First-principles data

Task: estimate the r2SCAN+rVV10 result for polar orthorhombic (Pca21) Hf$_{0.5}$Zr$_{0.5}$O$_2$ with Y on 6.25% of the cation sites and compensating vacancies on 1.56% of the O sites ((001) growth plane, -3% biaxial strain, disorder represented by a single quasi-random Hf$_{15}$Zr$_{15}$Y$_2$O$_{63}$ supercell).
Answer: Q$_{Bader}$(Y), mean 2.23 e, Q$_{Bader}$(Hf), mean 2.72 e, Q$_{Bader}$(Zr), mean 2.68 e and Q$_{Bader}$(O), mean -1.35 e

Task: estimate the r2SCAN+rVV10 result for O-deficient, Y-doped monoclinic ZrO$_2$ (P21/c), 6.25% of cation sites holding Y and 1.56% of O sites empty for charge neutrality (+1% biaxial strain relative to the polar phase's (111) plane, lowest-energy orientation for this phase, one Zr$_{30}$Y$_2$O$_{63}$ SQS cell).
Answer: Q$_{Bader}$(Y), mean 2.24 e, Q$_{Bader}$(Zr), mean 2.67 e and Q$_{Bader}$(O), mean -1.34 e

Task: estimate the r2SCAN+rVV10 result for O-deficient, Y-doped monoclinic HfO$_2$ (P21/c), 6.25% of cation sites holding Y and 1.56% of O sites empty for charge neutrality (+3% biaxial strain relative to the polar phase's (111) plane, lowest-energy orientation for this phase, one Hf$_{30}$Y$_2$O$_{63}$ SQS cell).
Answer: Q$_{Bader}$(Y), mean 2.23 e, Q$_{Bader}$(Hf), mean 2.72 e and Q$_{Bader}$(O), mean -1.36 e